According to r²SCAN, AcLu3O4Se2 [Cm] has a static dielectric constant ε_0 of 15.0. At the vdW-DF3-opt1 level, KRbLaBiSe4 [#10] shows a formation energy from the elements of -1.33 eV per atom. According to revTPSS, Li3PSe4 [#215] has a formation energy from the elements of -0.83 eV per atom. At the MACE-MPA-0 (machine-learned potential) level, Ag2CdGeTe2Se2 [C2] shows a V/N of 30.3 Å^3/atom. According to r²SCAN, InAl2Sn [Fm-3m] (on the lattice of InGa2Sn) has an intraband plasma frequency ω_p (isotropic average) of 11.72 eV and a mean ρ_0 × λ over crystal directions of 5.833 10⁻¹⁶ Ω m². At the r²SCAN level, Sc4As3Te [#65] shows a formation energy from the elements of -1.57 eV per atom. According to AM05, MgCr2O5 [#63] has a net magnetization of 0.50 Bohr magnetons per atom. According to r²SCAN, SnGe6Si [#82] ((001) biaxial strain, ε = +3%) has a V/N of 24.7 Å^3/atom. According to MACE-MPA-0 (machine-learned potential), CuIrNi2Al4 [#25] has a bulk modulus K of 181 GPa. According to rVV10, BiS2 [#4] has a V/N of 25.0 Å^3/atom. At the rVV10 level, SnZr3SSe7 [#156] (remark: doubtful: two programs disagree under rVV10) shows an orientationally averaged effective hole mass (harmonic average) of 0.534 mₑ. According to HSE06, Hf5Cd [#123] (remark: without LO-TO splitting) has a highest phonon wavenumber at q = 0 (without LO–TO splitting) of 141 cm-1. According to r²SCAN, ZnHfO3 [R3c] (on the lattice of ZnGeO3) (remark: without LO-TO splitting) has a highest phonon wavenumber at q = 0 (without LO–TO splitting) of 888 cm-1. According to PBEsol, MgYScHfO6 [#146] has a V/N of 12.0 Å^3/atom. According to optB86b-vdW, LiRh2Al [#225] (remark: without LO-TO splitting) has a highest phonon wavenumber at q = 0 (without LO–TO splitting) of 461 cm-1. According to HSE12+SOC, Hf2TaNb3N6 [R32] has a density of states N(E) averaged over approximately E_F ± 0.4 eV of 0.232 states/eV per atom.